DFT results

Compound, Space group, Case, Functional, Volume [Å³/atom]
GeSi3C3Sn, P3m1, (11-20)-plane biaxial strain: -1.2%, GFN1-xTB (tight binding), 13.8